[r2SCAN+rVV10] wurtzite AlN with Ca on 16.7% of the cation sites and Ti on 16.7% of the cation sites, (0001) film at -1% biaxial strain, one quasi-random Al32Ca8Ti8N48 cell (remark: this method missed its lab check): thickness-extensional coupling factor squared, k_t² = 5.6 %
[DFT-PBEsol] AlN (wurtzite), Zn content 25% and Hf content 25% of cation sites, stress-free, one quasi-random Al24Zn12Hf12N48 cell (remark: the same calculation in r2SCAN+rVV10 missed its lab check): thickness-extensional coupling factor squared, k_t² = 24.6 %
[DFT-HSE06] wurtzite AlN with Mg on 12.5% of the cation sites and Ti on 12.5% of the cation sites, stress-free, one quasi-random Al36Mg6Ti6N48 cell (remark: the same calculation in r2SCAN+rVV10 missed its lab check): thickness-extensional coupling factor squared, k_t² = 12.0 %
[r2SCAN+rVV10] wurtzite-structure AlN with 8.33% of its cation sites occupied by B, (0001) film at +3% biaxial strain, one quasi-random Al44B4N48 cell (remark: this method missed its lab check): thickness-extensional coupling factor squared, k_t² = 14.3 %
[DFT-HSE06] wurtzite-structure GaN with 4.17% of its cation sites occupied by Lu, stress-free, one quasi-random Ga46Lu2N48 cell (remark: not checked against measurements): thickness-extensional coupling factor squared, k_t² = 2.1 %
[DFT-HSE06] wurtzite-structure GaN with 41.7% of its cation sites occupied by Lu, stress-free, one quasi-random Ga28Lu20N48 cell (remark: not checked against measurements): thickness-extensional coupling factor squared, k_t² = 13.0 %
[DFT-r2SCAN] AlN (wurtzite), Mg content 12.5% and Sn content 12.5% of cation sites, stress-free, one quasi-random Al36Mg6Sn6N48 cell (remark: the same calculation in r2SCAN+rVV10 missed its lab check): thickness-extensional coupling factor squared, k_t² = 7.9 %
[DFT-HSE06] wurtzite GaN with Ca on 25% of the cation sites and Ge on 25% of the cation sites, stress-free, one quasi-random Ga24Ca12Ge12N48 cell (remark: not checked against measurements): thickness-extensional coupling factor squared, k_t² = 4.2 %
[DFT (LDA)] wurtzite Al0.75Sc0.25N with Si on 8.33% of the cation sites and C on 8.33% of the anion sites, stress-free, one quasi-random Al32Sc12Si4C4N44 cell (remark: the same calculation in r2SCAN+rVV10 missed its lab check): thickness-extensional coupling factor squared, k_t² = 21.0 %
[DFT-r2SCAN] AlN (wurtzite), Mg content 16.7% and Ti content 16.7% of cation sites, (0001) film at -1% biaxial strain, one quasi-random Al32Mg8Ti8N48 cell (remark: the same calculation in r2SCAN+rVV10 missed its lab check): thickness-extensional coupling factor squared, k_t² = 7.5 %
[DFT (LDA)] wurtzite GaN with La on 33.3% of the cation sites, (0001) film at 0% biaxial strain, one quasi-random Ga32La16N48 cell (remark: not checked against measurements): thickness-extensional coupling factor squared, k_t² = 3.3 %
[DFT (LDA)] wurtzite-structure GaN with 41.7% of its cation sites occupied by Sc, (0001) film at 0% biaxial strain, one quasi-random Ga28Sc20N48 cell (remark: not checked against measurements): thickness-extensional coupling factor squared, k_t² = 15.3 %
[DFT-r2SCAN] wurtzite Al0.67Sc0.33N with B on 16.7% of the cation sites, (0001) film at -3% biaxial strain, one quasi-random Al24Sc16B8N48 cell (remark: the same calculation in r2SCAN+rVV10 missed its lab check): thickness-extensional coupling factor squared, k_t² = 3.6 %
[DFT (LDA)] GaN (wurtzite), Li content 4.17% and Nb content 4.17% of cation sites, stress-free, one quasi-random Ga44Li2Nb2N48 cell (remark: not checked against measurements): thickness-extensional coupling factor squared, k_t² = 2.2 %
[DFT (LDA)] wz-Zn0.67Mg0.33O with Al and compensating vacancies on 12.5% and 6.25% of the cation lattice sites, respectively, stress-free, one quasi-random Zn23Mg16Al6O48 cell (remark: not checked against measurements): thickness-extensional coupling factor squared, k_t² = 18.0 %
[DFT (LDA)] wurtzite-structure BeO with 50% of its cation sites occupied by Mg, stress-free, one quasi-random Be24Mg24O48 cell (remark: not checked against measurements): thickness-extensional coupling factor squared, k_t² = 24.6 %
[DFT-r2SCAN] wurtzite AlN with La on 8.33% of the cation sites, (0001) film at +1% biaxial strain, one quasi-random Al44La4N48 cell (remark: the same calculation in r2SCAN+rVV10 missed its lab check): thickness-extensional coupling factor squared, k_t² = 7.7 %
[DFT (LDA)] wurtzite-structure GaN with 33.3% of its cation sites occupied by Gd, (0001) film at +1% biaxial strain, one quasi-random Ga32Gd16N48 cell (remark: not checked against measurements): thickness-extensional coupling factor squared, k_t² = 10.6 %
[DFT-r2SCAN] wz-ZnO with Ti and compensating vacancies on 2.08% and 2.08% of the cation lattice sites, respectively, stress-free, one quasi-random Zn46TiO48 cell (remark: not checked against measurements): thickness-extensional coupling factor squared, k_t² = 7.7 %
[DFT-r2SCAN] wz-AlN with Zr and compensating vacancies on 6.25% and 2.08% of the cation lattice sites, respectively, (0001) film at 0% biaxial strain, one quasi-random Al44Zr3N48 cell (remark: the same calculation in r2SCAN+rVV10 missed its lab check): thickness-extensional coupling factor squared, k_t² = 11.4 %
[DFT (LDA)] wurtzite AlN with Zn on 16.7% of the cation sites and Zr on 16.7% of the cation sites, (0001) film at -1% biaxial strain, one quasi-random Al32Zn8Zr8N48 cell (remark: the same calculation in r2SCAN+rVV10 missed its lab check): thickness-extensional coupling factor squared, k_t² = 10.5 %
[DFT-r2SCAN] AlN (wurtzite), Ca content 16.7% and Ge content 16.7% of cation sites, stress-free, one quasi-random Al32Ca8Ge8N48 cell (remark: the same calculation in r2SCAN+rVV10 missed its lab check): thickness-extensional coupling factor squared, k_t² = 4.1 %
[DFT (LDA)] wurtzite-structure ZnO with 8.33% of its cation sites occupied by Ca, (0001) film at 0% biaxial strain, one quasi-random Zn44Ca4O48 cell (remark: not checked against measurements): thickness-extensional coupling factor squared, k_t² = 10.8 %
[DFT (LDA)] AlN (wurtzite), Be content 8.33% and Zr content 8.33% of cation sites, stress-free, one quasi-random Al40Be4Zr4N48 cell (remark: the same calculation in r2SCAN+rVV10 missed its lab check): thickness-extensional coupling factor squared, k_t² = 12.2 %